When polar orthorhombic (Pca21) ZrO2 with La on 3.12% of the cation sites, Al on 3.12% of the cation sites and compensating vacancies on 1.56% of the O sites (stress-free, one quasi-random Zr30LaAlO63 cell, uniform polarization reversal with oxygen crossing the cation planes, through Pbcm) is calculated with DFT (LDA) (remark: the same calculation in r2SCAN+rVV10 missed its lab check; real films switch at far lower fields), the homogeneous-switching coercive field from the path's steepest slope, forward is 15.7 MV/cm and the ideal coercive field from the steepest point of the switching energy profile, backward is 13.3 MV/cm.
We ran DFT-r2SCAN on polar orthorhombic (Pca21) Hf0.5Zr0.5O2 with La on 3.12% of the cation sites, Al on 3.12% of the cation sites and compensating vacancies on 1.56% of the O sites (stress-free, one quasi-random Hf15Zr15LaAlO63 cell, uniform polarization reversal with the polar and spacer layers swapping roles) (remark: the same calculation in r2SCAN+rVV10 missed its lab check; another path to the same state is lower; real films switch at far lower fields) and found that its homogeneous-switching coercive field from the path's steepest slope, forward is 10.0 MV/cm and its ideal coercive field from the steepest point of the switching energy profile, backward is 9.8 MV/cm.
We ran DFT-r2SCAN on polar o-ZrO2 co-doped on the cation sublattice with Lu (6.25%) and Ta (6.25%) (stress-free, one quasi-random Zr28Lu2Ta2O64 cell, uniform polarization reversal with the polar and spacer layers swapping roles) (remark: the same calculation in r2SCAN+rVV10 missed its lab check; another path to the same state is lower; real films switch at far lower fields) and found that its homogeneous-switching coercive field from the path's steepest slope, forward is 11.2 MV/cm and its ideal coercive field from the steepest point of the switching energy profile, backward is 11.6 MV/cm.
We ran DFT-PBEsol on barium-doped HfO2 in the polar Pca2_1 phase, Ba on 3.12% of cation sites with compensating V_O on 1.56% of O sites ((001) film at +3% biaxial strain, one quasi-random Hf31BaO63 cell, uniform polarization reversal with oxygen crossing the cation planes, through Pbcm) (remark: the same calculation in r2SCAN+rVV10 missed its lab check; real films switch at far lower fields) and found that its homogeneous-switching coercive field from the path's steepest slope, forward is 17.2 MV/cm and its ideal coercive field from the steepest point of the switching energy profile, backward is 16.7 MV/cm.
When lead-doped Hf0.5Zr0.5O2 in the polar Pca2_1 phase, Pb on 9.38% of cation sites with compensating V_O on 4.69% of O sites (stress-free, one quasi-random Zr15Hf14Pb3O61 cell, uniform polarization reversal with oxygen crossing the cation planes, through Pbcm) is calculated with r2SCAN+rVV10 (remark: this method missed its lab check; real films switch at far lower fields), the homogeneous-switching coercive field from the path's steepest slope, forward is 13.7 MV/cm and the ideal coercive field from the steepest point of the switching energy profile, backward is 14.6 MV/cm.
When wurtzite GaN with 4.17% Mg and 4.17% Zr on the cation sublattice (stress-free, one quasi-random Ga44Mg2Zr2N48 cell, uniform polarization reversal through the layered hexagonal structure) is calculated with DFT-r2SCAN (remark: the same calculation in r2SCAN+rVV10 missed its lab check; real films switch at far lower fields), the homogeneous-switching coercive field from the path's steepest slope, forward is 35.5 MV/cm and the ideal coercive field from the steepest point of the switching energy profile, backward is 34.6 MV/cm.
We ran r2SCAN+rVV10 on polar orthorhombic (Pca21) HfO2 with Y on 6.25% of the cation sites, Ce on 3.12% of the cation sites and compensating vacancies on 1.56% of the O sites (stress-free, one quasi-random Hf29Y2CeO63 cell, uniform polarization reversal with oxygen crossing the cation planes, through Pbcm) (remark: this method missed its lab check; real films switch at far lower fields) and found that its homogeneous-switching coercive field from the path's steepest slope, forward is 16.7 MV/cm and its ideal coercive field from the steepest point of the switching energy profile, backward is 19.6 MV/cm.
We ran DFT-PBEsol on polar orthorhombic (Pca21) Hf0.5Zr0.5O2 with Ce on 6.25% of the cation sites ((111) film at 0% biaxial strain, one quasi-random Hf15Zr15Ce2O64 cell, uniform polarization reversal through the tetragonal structure) (remark: the same calculation in r2SCAN+rVV10 missed its lab check; real films switch at far lower fields) and found that its homogeneous-switching coercive field from the path's steepest slope, forward is 11.5 MV/cm and its ideal coercive field from the steepest point of the switching energy profile, backward is 11.5 MV/cm.